DFT results

According to PBEsol, the band of the antisymmetric Si-H stretch of SiH3 bonded to Si (4 modes per cell) at the reacting site after the step Si2H6(g) → SiH3* + SiH3* (at an adatom and the nearest rest atom (bare Si and bare Si)) on clean Si(111)-2×2 with adatoms (1.5 nm² cell) (remark: the product may have lower forms) has an intensity-weighted mean harmonic frequency of 2142 cm^-1.